Formula & Case & Method & Substitutional energy [eV] \\
\hline
wurtzite-stannite MgCu2SiS4 & Ga atom occupying a Mg lattice site, site fraction 1/4 & r²SCAN & 2.95 \\